Calculated properties

Formula	Symmetry	System	Functional	Result
AgBSe2	C2/c, monoclinic	-	HSE06 + SOC	intrinsic carrier density at 900 K 1e+15 per cm³
KSbO3-type Bi3O11Ru3	-	-	r2SCAN	Bi root mean square displacement (1D RMSD) at 298 K 0.105 angstrom; Ru root mean square displacement (1D RMSD) at 298 K 0.055 angstrom; O root mean square displacement (1D RMSD) at 298 K 0.079 angstrom
La2HfO5	Pnma	-	r2SCAN	La root mean square displacement (1D RMSD) at 298 K 0.070 angstrom; Hf root mean square displacement (1D RMSD) at 298 K 0.061 angstrom; O root mean square displacement (1D RMSD) at 298 K 0.089 angstrom
GeIn2S	I-42d, tetragonal	at 600 K	r²SCAN+rVV10	cubic anharmonic force as a percentage of the harmonic force at classical thermal displacements 28; 100 × τ_4ph⁻¹/τ_total⁻¹ for heat-carrying modes 33; tunnelling contribution as a percentage of thermal conductivity 5